{"formula": "Cu2Al3", "sg": "P-3m1", "xc": "DFT (r2SCAN)", "D(E) averaged from about 0.4 eV below to about 0.4 eV above E_F [states/eV per atom]": 0.225}
{"formula": "Sc3Ni8In", "sg": "R3m", "xc": "r2SCAN+rVV10", "D(E) averaged from about 0.4 eV below to about 0.4 eV above E_F [states/eV per atom]": 0.789}
{"formula": "NbVInC", "sg": "P-3m1", "xc": "r2SCAN+rVV10", "D(E) averaged from about 0.4 eV below to about 0.4 eV above E_F [states/eV per atom]": 0.551}
{"formula": "HfCoAl2", "sg": "P4/mmm, no. 123", "case": "tantalum atom occupying a hafnium lattice site (TaHf), 1 of 8 replaced", "xc": "r2SCAN+rVV10", "D(E) averaged from about 0.4 eV below to about 0.4 eV above E_F [states/eV per atom]": 0.470, "spin polarisation near the Fermi level [%]": -11.87, "largest atomic spin magnetic moment [μ_B]": 0.855}
{"formula": "NbRuNiAl", "sg": "I-4m2, no. 119", "case": "neutral aluminum vacancy (VAl), 32-atom supercell", "xc": "DFT (r2SCAN)", "D(E) averaged from about 0.4 eV below to about 0.4 eV above E_F [states/eV per atom]": 0.593}
{"formula": "Nb", "sg": "Im-3m, no. 229", "case": "substitutional arsenic (AsNb), 12.5% As doping", "xc": "hybrid DFT (HSE06)", "D(E) averaged from about 0.4 eV below to about 0.4 eV above E_F [states/eV per atom]": 0.528}
{"formula": "WPt9In2", "sg": "P4/mmm, no. 123", "case": "neutral antisite platinum on the indium sublattice (PtIn), 24-atom supercell", "xc": "DFT (PBEsol)", "D(E) averaged from about 0.4 eV below to about 0.4 eV above E_F [states/eV per atom]": 0.700}
{"formula": "Mo3B2", "sg": "P4/mbm", "xc": "PBEsol+SOC", "D(E) averaged from about 0.4 eV below to about 0.4 eV above E_F [states/eV per atom]": 0.517}
{"formula": "Sr2Pt4PdGa3", "sg": "P-4m2, no. 115", "case": "silicon atom occupying a gallium lattice site (SiGa) (8-fold site), 1 of 12 replaced", "xc": "r2SCAN+SOC", "D(E) averaged from about 0.4 eV below to about 0.4 eV above E_F [states/eV per atom]": 0.400}
{"formula": "Cu7Sn", "sg": "Fm-3m, no. 225", "case": "neutral copper vacancy (VCu) (next to 10 Cu and 2 Sn), 32-atom supercell", "xc": "N12", "D(E) averaged from about 0.4 eV below to about 0.4 eV above E_F [states/eV per atom]": 0.286}
{"formula": "ScPt12Sn3", "sg": "P4/mmm, no. 123", "case": "neutral tin vacancy (VSn) (site 2 of 2), 32-atom supercell", "xc": "DFT (PBEsol)", "D(E) averaged from about 0.4 eV below to about 0.4 eV above E_F [states/eV per atom]": 0.580}
{"formula": "UIr2Ge2", "sg": "I4/mmm, no. 139", "case": "platinum atom occupying an iridium lattice site (PtIr), 1 of 10 replaced", "xc": "DFT (r2SCAN)", "remark": "not the ground state", "D(E) averaged from about 0.4 eV below to about 0.4 eV above E_F [states/eV per atom]": 0.635, "spin polarisation near the Fermi level [%]": 38.63, "total spin magnetic moment of the cell [μ_B]": 12.48, "largest atomic spin magnetic moment [μ_B]": 2.413}